formula & space group & system & functional & remark & result \\
\hline
weberite-type Na2Te2O7 & - & CB electrons & r2SCAN+SOC & - & S at carrier concentration 1e+18 cm⁻³ and T = 600 K -481 μV/K; S at carrier concentration 1e+19 cm⁻³ and T = 600 K -286 μV/K; S at carrier concentration 1e+20 cm⁻³ and T = 600 K -116 μV/K \\
SmCuPb & P63mc & holes & r2SCAN+SOC & The undoped crystal's own electrons and holes change the coefficient by 10 μV/K or more up to 10²⁰ per cm³ at 300 K, up to 10²⁰ at 600 K and up to 10²¹ at 900 K, and the second set's often at heavier doping and lower temperature too. Those values, of which some even have their sign reversed, hang on the overlap, and on giving electrons and holes the same relaxation time. r2SCAN can close a real gap. In the DFT code and without spin-orbit coupling, HSE06 gives these bands no gap & S at carrier concentration 1e+18 cm⁻³ and T = 600 K -31 μV/K; S at carrier concentration 1e+19 cm⁻³ and T = 600 K -31 μV/K; S at carrier concentration 1e+20 cm⁻³ and T = 600 K -28 μV/K; S at carrier concentration 1e+21 cm⁻³ and T = 600 K 16 μV/K \\
AgCuO2 & C2/m & electrons & r2SCAN+SOC & The undoped crystal's own electrons and holes change the coefficient by 10 μV/K or more up to 10²⁰ per cm³ at 300 K, up to 10²¹ at 600 K and up to 10²¹ at 900 K, and the second set's often at heavier doping and lower temperature too. Those values hang on the overlap, and on giving electrons and holes the same relaxation time. r2SCAN can close a real gap. HSE06 gives these bands a gap of 0.83 eV & S at carrier concentration 1e+18 cm⁻³ and T = 600 K -20 μV/K; S at carrier concentration 1e+19 cm⁻³ and T = 600 K -22 μV/K; S at carrier concentration 1e+20 cm⁻³ and T = 600 K -35 μV/K; S at carrier concentration 1e+21 cm⁻³ and T = 600 K -112 μV/K \\
cubic Hf3SiO8 & #215 & CB electrons & HSE06+SOC & - & S at carrier concentration 1e+18 cm⁻³ and T = 600 K -741 μV/K; S at carrier concentration 1e+19 cm⁻³ and T = 600 K -542 μV/K; S at carrier concentration 1e+20 cm⁻³ and T = 600 K -346 μV/K; S at carrier concentration 1e+21 cm⁻³ and T = 600 K -162 μV/K \\
orthorhombic YMoN3 & #40 & p-type conduction & r2SCAN+SOC & The undoped crystal's own electrons and holes change the coefficient by 10 μV/K or more up to 10¹⁸ per cm³ at 900 K, and the second set's often at heavier doping and lower temperature too. Those values hang on the gap, and on giving electrons and holes the same relaxation time. r2SCAN usually makes a gap too narrow. HSE06 gives these bands a gap of 1.98 eV & S at carrier concentration 1e+18 cm⁻³ and T = 600 K 752 μV/K; S at carrier concentration 1e+19 cm⁻³ and T = 600 K 554 μV/K; S at carrier concentration 1e+20 cm⁻³ and T = 600 K 357 μV/K; S at carrier concentration 1e+21 cm⁻³ and T = 600 K 164 μV/K \\
tetragonal Sr4Bi2O & #107 & CB electrons & HSE06+SOC & - & S at carrier concentration 1e+18 cm⁻³ and T = 600 K -432 μV/K; S at carrier concentration 1e+19 cm⁻³ and T = 600 K -242 μV/K; S at carrier concentration 1e+20 cm⁻³ and T = 600 K -106 μV/K \\
Cd2ZnO3 & Imm2 & holes & HSE06+SOC & - & S at carrier concentration 1e+18 cm⁻³ and T = 600 K 756 μV/K; S at carrier concentration 1e+19 cm⁻³ and T = 600 K 557 μV/K; S at carrier concentration 1e+20 cm⁻³ and T = 600 K 361 μV/K; S at carrier concentration 1e+21 cm⁻³ and T = 600 K 178 μV/K \\
monoclinic HoP5 & #11 & p-type conduction & HSE06 & - & S at carrier concentration 1e+18 cm⁻³ and T = 600 K 548 μV/K; S at carrier concentration 1e+19 cm⁻³ and T = 600 K 364 μV/K; S at carrier concentration 1e+20 cm⁻³ and T = 600 K 189 μV/K; S at carrier concentration 1e+21 cm⁻³ and T = 600 K 89 μV/K \\
Tl2SiSe3 & P-1 & holes & HSE06+SOC & - & S at carrier concentration 1e+18 cm⁻³ and T = 600 K 638 μV/K; S at carrier concentration 1e+19 cm⁻³ and T = 600 K 441 μV/K; S at carrier concentration 1e+20 cm⁻³ and T = 600 K 249 μV/K; S at carrier concentration 1e+21 cm⁻³ and T = 600 K 91 μV/K \\
monoclinic Cu2CdSnTe3Se & #8 & CB electrons & HSE06+SOC & - & S at carrier concentration 1e+18 cm⁻³ and T = 600 K -407 μV/K; S at carrier concentration 1e+19 cm⁻³ and T = 600 K -228 μV/K; S at carrier concentration 1e+20 cm⁻³ and T = 600 K -92 μV/K \\
rhombohedral BaCa2(AsO4)2 & #148 & CB electrons & HSE06+SOC & - & S at carrier concentration 1e+18 cm⁻³ and T = 600 K -475 μV/K; S at carrier concentration 1e+19 cm⁻³ and T = 600 K -280 μV/K; S at carrier concentration 1e+20 cm⁻³ and T = 600 K -112 μV/K \\
orthorhombic Cs2S2 & #71 & CB electrons & r2SCAN+SOC & - & S at carrier concentration 1e+18 cm⁻³ and T = 600 K -600 μV/K; S at carrier concentration 1e+19 cm⁻³ and T = 600 K -403 μV/K; S at carrier concentration 1e+20 cm⁻³ and T = 600 K -213 μV/K; S at carrier concentration 1e+21 cm⁻³ and T = 600 K -72 μV/K \\
HBO2 & P21/c & holes & HSE06+SOC & The holes are so heavy that they may hop rather than move in bands, which the calculation assumes & S at carrier concentration 1e+18 cm⁻³ and T = 600 K 848 μV/K; S at carrier concentration 1e+19 cm⁻³ and T = 600 K 650 μV/K; S at carrier concentration 1e+20 cm⁻³ and T = 600 K 452 μV/K; S at carrier concentration 1e+21 cm⁻³ and T = 600 K 254 μV/K \\
corundum-type Mg4Ta2O9 & P-3c1 & holes & r2SCAN+SOC & - & S at carrier concentration 1e+18 cm⁻³ and T = 600 K 800 μV/K; S at carrier concentration 1e+19 cm⁻³ and T = 600 K 602 μV/K; S at carrier concentration 1e+20 cm⁻³ and T = 600 K 404 μV/K; S at carrier concentration 1e+21 cm⁻³ and T = 600 K 209 μV/K \\
Ag2Al2Te3Se & C2 & electrons & HSE06+SOC & - & S at carrier concentration 1e+18 cm⁻³ and T = 600 K -349 μV/K; S at carrier concentration 1e+19 cm⁻³ and T = 600 K -167 μV/K; S at carrier concentration 1e+20 cm⁻³ and T = 600 K -57 μV/K \\
Ba3MoO6 & R-3 & electrons & r2SCAN+SOC & - & S at carrier concentration 1e+18 cm⁻³ and T = 600 K -711 μV/K; S at carrier concentration 1e+19 cm⁻³ and T = 600 K -513 μV/K; S at carrier concentration 1e+20 cm⁻³ and T = 600 K -316 μV/K; S at carrier concentration 1e+21 cm⁻³ and T = 600 K -130 μV/K \\
K4PbF6 & R-3c & electrons & r2SCAN+SOC & The electrons are so heavy that they may hop rather than move in bands, which the calculation assumes & S at carrier concentration 1e+18 cm⁻³ and T = 600 K -804 μV/K; S at carrier concentration 1e+19 cm⁻³ and T = 600 K -605 μV/K; S at carrier concentration 1e+20 cm⁻³ and T = 600 K -406 μV/K; S at carrier concentration 1e+21 cm⁻³ and T = 600 K -202 μV/K \\
CaPd2F6 & C2/c & holes & r2SCAN+SOC & The undoped crystal's own electrons and holes change the coefficient by 10 μV/K or more up to 10¹⁹ per cm³ at 900 K, and the second set's often at heavier doping and lower temperature too. Those values hang on the gap, and on giving electrons and holes the same relaxation time. r2SCAN usually makes a gap too narrow. HSE06 gives these bands a gap of 2.71 eV & S at carrier concentration 1e+18 cm⁻³ and T = 600 K 723 μV/K; S at carrier concentration 1e+19 cm⁻³ and T = 600 K 531 μV/K; S at carrier concentration 1e+20 cm⁻³ and T = 600 K 332 μV/K; S at carrier concentration 1e+21 cm⁻³ and T = 600 K 135 μV/K \\
rhombohedral CsGa7 & #166 & p-type conduction & HSE06+SOC & - & S at carrier concentration 1e+18 cm⁻³ and T = 600 K -44 μV/K; S at carrier concentration 1e+19 cm⁻³ and T = 600 K -44 μV/K; S at carrier concentration 1e+20 cm⁻³ and T = 600 K -44 μV/K; S at carrier concentration 1e+21 cm⁻³ and T = 600 K 2 μV/K \\
tetragonal Zr3Pd4Bi2Sb2 & #121 & p-type conduction & r2SCAN+SOC & The undoped crystal's own electrons and holes change the coefficient by 10 μV/K or more up to 10¹⁸ per cm³ at 600 K and up to 10¹⁹ at 900 K, and the second set's often at heavier doping and lower temperature too. Those values, of which some even have their sign reversed, hang on the gap, and on giving electrons and holes the same relaxation time. HSE06 gives these bands a gap of 0.78 eV & S at carrier concentration 1e+18 cm⁻³ and T = 600 K 611 μV/K; S at carrier concentration 1e+19 cm⁻³ and T = 600 K 494 μV/K; S at carrier concentration 1e+20 cm⁻³ and T = 600 K 300 μV/K; S at carrier concentration 1e+21 cm⁻³ and T = 600 K 126 μV/K \\
Cu2SnS3 & Cmc21 & electrons & HSE06+SOC & - & S at carrier concentration 1e+18 cm⁻³ and T = 600 K -338 μV/K; S at carrier concentration 1e+19 cm⁻³ and T = 600 K -161 μV/K; S at carrier concentration 1e+20 cm⁻³ and T = 600 K -65 μV/K \\
hexagonal BaGeSi3O9 & #188 & CB electrons & HSE06+SOC & - & S at carrier concentration 1e+18 cm⁻³ and T = 600 K -502 μV/K; S at carrier concentration 1e+19 cm⁻³ and T = 600 K -306 μV/K; S at carrier concentration 1e+20 cm⁻³ and T = 600 K -130 μV/K \\
triclinic RhPS4 & #2 & CB electrons & HSE06+SOC & - & S at carrier concentration 1e+18 cm⁻³ and T = 600 K -680 μV/K; S at carrier concentration 1e+19 cm⁻³ and T = 600 K -482 μV/K; S at carrier concentration 1e+20 cm⁻³ and T = 600 K -288 μV/K; S at carrier concentration 1e+21 cm⁻³ and T = 600 K -123 μV/K \\
alpha-AgSbS2 & C2/c & electrons & HSE06+SOC & - & S at carrier concentration 1e+18 cm⁻³ and T = 600 K -607 μV/K; S at carrier concentration 1e+19 cm⁻³ and T = 600 K -409 μV/K; S at carrier concentration 1e+20 cm⁻³ and T = 600 K -216 μV/K; S at carrier concentration 1e+21 cm⁻³ and T = 600 K -49 μV/K \\
monoclinic Y2Ti4O11 & #15 & p-type conduction & r2SCAN+SOC & The holes are so heavy that they may hop rather than move in bands, which the calculation assumes & S at carrier concentration 1e+18 cm⁻³ and T = 600 K 813 μV/K; S at carrier concentration 1e+19 cm⁻³ and T = 600 K 615 μV/K; S at carrier concentration 1e+20 cm⁻³ and T = 600 K 417 μV/K; S at carrier concentration 1e+21 cm⁻³ and T = 600 K 222 μV/K \\
Sr2Ca(BO3)2 & C2/m & holes & HSE06+SOC & - & S at carrier concentration 1e+18 cm⁻³ and T = 600 K 715 μV/K; S at carrier concentration 1e+19 cm⁻³ and T = 600 K 517 μV/K; S at carrier concentration 1e+20 cm⁻³ and T = 600 K 320 μV/K; S at carrier concentration 1e+21 cm⁻³ and T = 600 K 138 μV/K \\
monoclinic BeP2 & #14 & CB electrons & r2SCAN+SOC & - & S at carrier concentration 1e+18 cm⁻³ and T = 600 K -604 μV/K; S at carrier concentration 1e+19 cm⁻³ and T = 600 K -406 μV/K; S at carrier concentration 1e+20 cm⁻³ and T = 600 K -216 μV/K; S at carrier concentration 1e+21 cm⁻³ and T = 600 K -79 μV/K \\
rhombohedral Li16Ta2ON8 & #148 & p-type conduction & r2SCAN+SOC & - & S at carrier concentration 1e+18 cm⁻³ and T = 600 K 824 μV/K; S at carrier concentration 1e+19 cm⁻³ and T = 600 K 626 μV/K; S at carrier concentration 1e+20 cm⁻³ and T = 600 K 427 μV/K; S at carrier concentration 1e+21 cm⁻³ and T = 600 K 229 μV/K \\
tetragonal CuMg2GaS4 & #121 & p-type conduction & HSE06+SOC & - & S at carrier concentration 1e+18 cm⁻³ and T = 600 K 782 μV/K; S at carrier concentration 1e+19 cm⁻³ and T = 600 K 584 μV/K; S at carrier concentration 1e+20 cm⁻³ and T = 600 K 388 μV/K; S at carrier concentration 1e+21 cm⁻³ and T = 600 K 206 μV/K \\
γ-DyH3 & - & CB electrons & HSE06 & - & S at carrier concentration 1e+18 cm⁻³ and T = 600 K -56 μV/K; S at carrier concentration 1e+19 cm⁻³ and T = 600 K -245 μV/K; S at carrier concentration 1e+20 cm⁻³ and T = 600 K -106 μV/K \\
orthorhombic PbZrO3 & #32 & p-type conduction & HSE06+SOC & - & S at carrier concentration 1e+18 cm⁻³ and T = 600 K 656 μV/K; S at carrier concentration 1e+19 cm⁻³ and T = 600 K 458 μV/K; S at carrier concentration 1e+20 cm⁻³ and T = 600 K 265 μV/K; S at carrier concentration 1e+21 cm⁻³ and T = 600 K 96 μV/K \\
Mg5CdS6 & C2/m & holes & HSE06+SOC & - & S at carrier concentration 1e+18 cm⁻³ and T = 600 K 629 μV/K; S at carrier concentration 1e+19 cm⁻³ and T = 600 K 433 μV/K; S at carrier concentration 1e+20 cm⁻³ and T = 600 K 258 μV/K; S at carrier concentration 1e+21 cm⁻³ and T = 600 K 144 μV/K \\